First-principles data

Compound; System; Theory; Remark; Result
vapor-phase conversion of RhCl(CO)2 to Rh(CH3C(O)O)(CO)2 by protonolysis with CH3C(O)OH (byproduct HCl); -; PBE0-D3(BJ)//ωB97X-D3(BJ); the same calculation in ωB97M-V missed its lab check on activation energies; activation enthalpy at 298 K (from separated reactants, singlet path) -21.8 kJ/mol
F-doped amorphous In-Zn-O (one F_O, In:Zn = 2:1); mean over sites; HISS + transition-state theory with r2SCAN prefactors; "a learned potential made the glass; not checked against measurements; a lower hop is often missed; one hop doesn't show how mobile it is"; "log10 of the lowest-barrier hop's rate per second (charge +1, F moves to another place, at 100 °C) -4.6; log10 of the lowest-barrier hop's rate per second (charge +1, F moves to another place, at 250 °C) 0.6; log10 of the lowest-barrier hop's rate per second (charge +1, F moves to another place, at 400 °C) 3.5"